Compound  Space group  System  Theory  Remark  Result
Co2NiAg  P3m1  +0.5% axial strain in the [0001] direction  PET-OMat-S (machine-learned potential)  -  E_strained − E_unstrained 0.218 meV/atom; axial stress under uniaxial loading (tensile positive) 1.094 GPa
ordered Ge0.4Si0.6  Cm  (010) in-plane biaxial strain of -3%  Tersoff (force field)  -  E_strained − E_unstrained 23.95 meV/atom; avg. in-plane stress (+ = tension) -6.303 GPa
ordered NiSi0.25Ge0.75  Pm  (010) in-plane biaxial strain of +3%, no out-of-plane cell relaxation  MACE-MPA-0 (machine-learned potential)  -  E_strained − E_unstrained 20.80 meV/atom; avg. in-plane stress (+ = tension) 7.789 GPa
Li2TiF6  P42/mnm  (001) in-plane biaxial strain of -4.5%  PBE  -  E_strained − E_unstrained 18.46 meV/atom; avg. in-plane stress (+ = tension) -6.271 GPa
Li2NbBiO6  R3  (0001) in-plane biaxial strain of +4.5%  optB88-vdW  -  E_strained − E_unstrained 32.95 meV/atom; avg. in-plane stress (+ = tension) 8.774 GPa
Ge3N4  P31c  (0001) in-plane biaxial strain of -1.6%  PET-OMAD-S (machine-learned potential)  -  E_strained − E_unstrained 6.821 meV/atom; avg. in-plane stress (+ = tension) -5.523 GPa
dhcp Pd  -  (0001) in-plane biaxial strain of +1%  GFN1-xTB (tight binding)  -  E_strained − E_unstrained 1.703 meV/atom; avg. in-plane stress (+ = tension) 0.862 GPa
FeNi3B3  Cc  (001) in-plane biaxial strain of -1.6%  SevenNet-l3i5 (machine-learned potential)  -  E_strained − E_unstrained 5.883 meV/atom; avg. in-plane stress (+ = tension) -7.006 GPa
NaMnBi  P4/nmm  +1.5% biaxial strain in the (110) plane, other dimensions held  PET-OMat-S (machine-learned potential)  -  E_strained − E_unstrained 1.899 meV/atom; avg. in-plane stress (+ = tension) 0.707 GPa
ZrSSe  -  atomically thin sheet, biaxial strain ε_∥ = +0.8%  PET-MAD-S 1.6+D3(BJ) (machine-learned potential)  -  E_strained − E_unstrained 1.420 meV/atom; average in-plane stress (tensile positive) 0.695 N/m
ZnSiN2  R3m  -2.25% axial strain in the [11-20] direction  PBE  -  E_strained − E_unstrained 4.105 meV/atom; axial stress under uniaxial loading (tensile positive) -5.747 GPa
Bi2Te3  R-3m  +2.4% biaxial strain in the (0001) plane  MACE-MPA-0+D3(BJ) (machine-learned potential)  -  E_strained − E_unstrained 6.283 meV/atom; avg. in-plane stress (+ = tension) 1.177 GPa
3R-MoS2  R3m  +2% [0001] uniaxial strain, lateral dimensions fixed  GFN1-xTB (tight binding)  doubtful: it relaxed to a cell whose proportions differ from the given one's by over 8%  E_strained − E_unstrained 1.468 meV/atom; axial stress under uniaxial loading (tensile positive) 1.235 GPa
InGaAlP3  P3m1  (0001) in-plane biaxial strain of +1%  PET-OMAD-S+D3(BJ) (machine-learned potential)  -  E_strained − E_unstrained 2.104 meV/atom; avg. in-plane stress (+ = tension) 1.573 GPa
HfZr2TiSi4  Pm  -1% biaxial strain in the (001) plane  PET-OMAD-S (machine-learned potential)  -  E_strained − E_unstrained 3.174 meV/atom; avg. in-plane stress (+ = tension) -3.135 GPa
ordered Cd0.5Hg0.5Br2  P-4m2  (001) in-plane biaxial strain of +2%  PBE+D3  -  E_strained − E_unstrained 1.417 meV/atom; avg. in-plane stress (+ = tension) 0.327 GPa
SnGeSe4  -  sheet, -1.2% biaxial strain in its plane  PET-OMAD-S (machine-learned potential)  -  E_strained − E_unstrained 3.147 meV/atom; average in-plane stress (tensile positive) -1.083 N/m
W3MoSe7Te  P3m1  +3% uniaxial strain along [1-100]  GFN1-xTB (tight binding)  -  E_strained − E_unstrained 8.276 meV/atom; axial stress under uniaxial loading (tensile positive) 4.454 GPa
NaLaZr2O6  Pmma  (010) in-plane biaxial strain of +3.6%  CHGNet 0.3.0 (machine-learned potential)  -  E_strained − E_unstrained 26.92 meV/atom; avg. in-plane stress (+ = tension) 8.373 GPa
Al3P2As  Imm2  (001) in-plane biaxial strain of +2.4%, no out-of-plane cell relaxation  PET-MAD-S 1.6 (machine-learned potential)  -  E_strained − E_unstrained 12.38 meV/atom; avg. in-plane stress (+ = tension) 3.705 GPa
CrO3  Ama2  +1% axial strain in the [100] direction  r2SCAN+D3(BJ)  -  E_strained − E_unstrained 0.345 meV/atom; axial stress under uniaxial loading (tensile positive) 0.975 GPa
rock-salt ZnO  Fm-3m  -1% biaxial strain in the (111) plane  LDA  -  E_strained − E_unstrained 2.108 meV/atom; avg. in-plane stress (+ = tension) -3.447 GPa
Ti4Ni3P8  P-4m2  -2.4% biaxial strain in the (001) plane  PET-OMat-S (machine-learned potential)  -  E_strained − E_unstrained 11.89 meV/atom; avg. in-plane stress (+ = tension) -6.146 GPa
Mg3CdHgSSe4  Pm  +2.4% biaxial strain in the (001) plane  MACE-MPA-0 (machine-learned potential)  -  E_strained − E_unstrained 8.026 meV/atom; avg. in-plane stress (+ = tension) 1.886 GPa
Sc2BiAlO6  R3  +2% axial strain in the [0001] direction  PBEsol  -  E_strained − E_unstrained 2.194 meV/atom; axial stress under uniaxial loading (tensile positive) 3.103 GPa
ScInO3  R3c  (0001) in-plane biaxial strain of -2%  PBEsol  -  E_strained − E_unstrained 10.30 meV/atom; avg. in-plane stress (+ = tension) -6.724 GPa
ScAlN2  P-3m1  +1.5% biaxial strain in the (0001) plane, other dimensions held  PBEsol  -  E_strained − E_unstrained 7.639 meV/atom; avg. in-plane stress (+ = tension) 8.367 GPa
YAgGe  P-62m  -2% uniaxial strain along [11-20]  PET-OMat-S (machine-learned potential)  -  E_strained − E_unstrained 2.750 meV/atom; axial stress under uniaxial loading (tensile positive) -2.133 GPa
ordered Ga1.5Al0.5O3  Cm  (001) in-plane biaxial strain of +3%  GFN1-xTB (tight binding)  -  E_strained − E_unstrained 15.30 meV/atom; avg. in-plane stress (+ = tension) 7.098 GPa
ordered Ge0.5Si0.5O2  P63  (0001) in-plane biaxial strain of -1%  rigid-ion Morse (force field)  doubtful  E_strained − E_unstrained 2.349 meV/atom; avg. in-plane stress (+ = tension) -1.560 GPa
GeSiN2O  Cm  +1.2% axial strain in the [001] direction  PBEsol  -  E_strained − E_unstrained 1.421 meV/atom; axial stress under uniaxial loading (tensile positive) 3.175 GPa
CuAlC2O6  R-3  +1.5% biaxial strain in the (0001) plane, other dimensions held  MACE-MPA-0 (machine-learned potential)  -  E_strained − E_unstrained 4.042 meV/atom; avg. in-plane stress (+ = tension) 4.290 GPa